Simulation summary

When orthorhombic ordered VS0.5Se1.5 in #31 (+1.5% isotropic strain within the (001) plane) is calculated with r²SCAN+rVV10, the net magnetic moment μ is 0.36 Bohr magnetons per atom.

When monoclinic Cd3Y4Fe2 in #10 (at the lattice parameters of Mg3Y4Fe2) is calculated with DFT (LDA), the average DOS within approximately ±0.2 eV of the Fermi level is 1.062 states/eV per atom, the spin polarization near E_F is -24.52 % and the maximum local spin moment is 1.609 μ_B.

We ran optB86b-vdW on monoclinic Nb6C5 (remark: doubtful: it includes the strain energy of another functional's geometry) and found that its formation energy from the elements is -0.71 eV/atom.

When Hf3VFe4 in P4/mmm is calculated with DFT (LDA), the formation energy from the elements is -0.31 eV/atom.

When AlGaNb2O8 in Cm is calculated with DFT-r2SCAN, the a-axis lattice constant is 12.31 Å, the unit cell dimension b is 3.785 Å, the lattice constant c is 6.556 Å, the ρ is 4.686 g/cc, the mean nearest-neighbour (NN) spacing is 1.874 Å and the lattice angle β of the conventional cell is 107.8 °.

We ran DFT-HSE06 on Mg2CdHgSeTe3 in Pm and found that its computed min. direct gap is 1.764 eV and its hole effective mass m_h* harmonically averaged over directions is 0.396 m₀.

When tetragonal Pt4Mg3Al in #139 is calculated with DFT-r2SCAN, the computed bandgap is 0.00 eV.

We ran N12 on Mo2CoPt2CuAl2 in P-4m2 (on the lattice of Ti2CoPt2CuAl2) and found that its net magnetic moment μ is 0.15 Bohr magnetons per atom.

When tetragonal Sr2Sc2O5 in #123 (ε_[100] = -2%, uniaxial) is calculated with SCAN+rVV10, the computed bandgap is 2.39 eV.

We ran PET-OMat-S (machine-learned potential) on rhombohedral Ni2FeTaO6 in #146 and found that its atomic volume is 10.8 Å3/atom.

We ran B1WC on ScGe2BiTe5 in P3m1 (-3% biaxial strain in the (0001) plane) and found that its computed bandgap is 0.92 eV.

We ran EAM (force field) on TiNi5Cu10 in Cmmm and found that its incompressibility is 118 GPa.

We ran DFT-HSE06 on RbCrVCl6 in P-31c (+1.5% biaxial strain in the (0001) plane, other dimensions held) and found that its net magnetic moment μ is 0.67 Bohr magnetons per atom.

We ran PBEsol+SOC on hexagonal Mn3N in #182 and found that its net magnetic moment μ is 0.64 Bohr magnetons per atom.

When AlB2 in P6/mmm is calculated with DFT-r2SCAN, the a-axis lattice constant is 2.994 Å, the lattice constant c is 3.267 Å, the ρ is 3.181 g/cc, the mean nearest-neighbour (NN) spacing is 1.945 Å, the d_min(Al–first shell) is 2.379 Å and the longest Al bond length in the first coordination shell is 2.379 Å. Experimentally, it has a = 3.009, c = 3.262 Å (AlB2 type) and a density of 3.19 g/cm³ (298 K).

When hexagonal ordered SrAgP0.5Sb0.5 in #187 (at 1.5 gigapascals) is calculated with DFT-HSE06, the computed min. direct gap is 0.380 eV.

We ran DFT-r2SCAN on rhombohedral ordered ZnSe0.5Te0.5 in #160 (R3m atomic arrangement with 38% mixed pairs) and found that its total energy with respect to the R3m configuration with 25% unlike-atom pairs is 0.956 meV/atom.

We ran DFT (LDA) on orthorhombic ordered Sn0.75Ge0.25O2 in #47 (-0.5% isotropic strain within the (010) plane) and found that its hole effective mass m_h* harmonically averaged over directions is 1.599 m₀.

We ran optB86b-vdW on tetragonal Ba2TaTiO6 in #123 and found that its computed bandgap is 0.00 eV.

When orthorhombic MgPb3Se3Te in #25 is calculated with DFT-r2SCAN, the formation energy from the elements is -0.75 eV/atom.

When trigonal SrTlO6I in #149 (ε_[1-100] = -3%, uniaxial) is calculated with SOGGA11, the computed min. direct gap is 2.463 eV.

When rhombohedral ZrTaCr2C4 in #166 is calculated with DFT-r2SCAN (remark: doubtful), the formation energy from the elements is -0.37 eV/atom.

When Co3CuAl4 in P2/m (+2.4% uniaxial strain along [001]) is calculated with mBEEF, the average DOS within approximately ±0.2 eV of the Fermi level is 0.474 states/eV per atom, the total energy per atom referenced to zero strain is 5.137 meV/atom and the σ_uniaxial (tensile > 0) is 5.967 GPa.

When Ba4SbTe2I in I4/mmm is calculated with PET-MAD-S 1.6+D3(BJ) (machine-learned potential), the minimum optical phonon frequency ω_min at the Γ point (imaginary modes negative) is 38.04 1/cm.

When tetragonal Cr3Al4 in #139 (-0.8% isotropic strain within the (001) plane) is calculated with PBEsol+DMFT, the largest lasting magnetic moment of any d shell in the paramagnetic regime is 1.853 μ_B and the max. d-shell μ_inst is 2.587 μ_B.

We ran DFT-r2SCAN on La2Cu2Au3 in C2/m (on the lattice of La2Pd2Au3) and found that its average DOS within approximately ±0.2 eV of the Fermi level is 0.607 states/eV per atom.

When rhombohedral NaLiGeTeO6 in #146 (+2% isotropic strain within the (0001) plane) is calculated with PBE0, the computed min. direct gap is 5.732 eV.

We ran DFT-PBEsol on cubic TiRhCu4 in #216 and found that its formation energy from the elements is -0.17 eV/atom.

When rock-salt tantalum carbide is calculated with DFT-PBEsol, the average DOS within approximately ±0.2 eV of the Fermi level is 0.309 states/eV per atom and the mean Fermi velocity ⟨v_F⟩ is 9.583 10⁵ m/s.

We ran DFT-PBEsol on Co4PdMn in Cm (remark: doubtful) and found that its net magnetic moment μ is 0.61 Bohr magnetons per atom.

We ran rSCAN on orthorhombic In4GaScN6 in #25 and found that its effective mass of electrons is 0.15 m₀.

We ran DFT-PBEsol on tetragonal Mo5Ge3 in #140 (ε_[110] = -1.5%, uniaxial) and found that its average DOS within approximately ±0.4 eV of the Fermi level is 0.678 states/eV per atom, its total energy per atom referenced to zero strain is 3.458 meV/atom and its σ_uniaxial (tensile > 0) is -5.004 GPa.